DFT results

GW (G₀W₀@LDA) predicts that MoSe3TeW [#156] (remark: doubtful) has a calculated energy gap of 0.63 eV.